DFT results

According to r²SCAN, LiBeAs (P4/nmm) has an electronic contribution to the dielectric constant of 8.08, a lowest zone-center optical phonon frequency of 123 cm-1, a frequency of the highest optical mode at the Γ point (LO–TO splitting included) of 570 cm-1, a lowest polar phonon frequency of 214 cm-1 and a Δn(0) of 0.69.

According to GW (G0W0 from r2SCAN), ThNBr (P4/nmm) (start: r²SCAN) has a calculated energy gap of 4.2 eV.

According to HSE, CaPb4(PO4)3(OH) (P63) has a calculated energy gap of 5.2 eV.

According to r²SCAN, CsSbS2 (C2/c) has an ion-clamped dielectric constant (r²SCAN) of 4.34.